DFT results

| Formula | Symmetry | Case | Functional | Remark | Surface energy [J/m²] |
|---|---|---|---|---|---|
| cadmium mercury zinc sulfide (Cd2HgZn2S5) | No. 8 | (010) slab, t_film = 4.0 Å | PBEsol | - | 0.33 |
| intermetallic RhPt5Pd4 | No. 123 | (110) slab, t_film = 7.8 Å | r2SCAN | - | 1.99 |
| Sc6Ga2N | Fm-3m | (111) surface, 5.0 Å film | r2SCAN | - | 1.38 |
| sodium chromium selenide (NaCrSe2) | No. 160 | (11-20) slab, t_film = 7.4 Å | r2SCAN+rVV10 | doubtful: it includes the strain energy of another functional's geometry | 0.86 |
| intermetallic Pd2CuIn | No. 139 | (100) slab, t_film = 8.1 Å | PBEsol | - | 1.55 |
| titanium telluride (Ti5Te4) | No. 87 | (101) slab, t_film = 3.4 Å | PBEsol | - | 1.20 |
| Ni2Cu2Al3 | R3m | (11-20) surface, 6.7 Å film | AM05 | doubtful: it includes the strain energy of another functional's geometry | 1.75 |
| YZnAsO | R-3m | (11-20) surface, 7.8 Å film | HISS | doubtful: it includes the strain energy of another functional's geometry | 0.87 |
| SnGe3Se3Te | No. 160 | (11-20) slab, t_film = 4.0 Å | HSE06 | - | 0.15 |
| scandium nickel antimonide (ScNi2Sb) | No. 194 | (10-10) slab, t_film = 10.9 Å | PET-OMat-S (machine-learned potential) | - | 1.61 |
| Ca2GeS4 | Fddd | (001) surface, 11.3 Å film | TM | doubtful: it includes the strain energy of another functional's geometry | 0.49 |
| intermetallic Sr3In4Ga2 | No. 12 | (010) slab, t_film = 7.3 Å | optB88-vdW | doubtful: it includes the strain energy of another functional's geometry | 0.72 |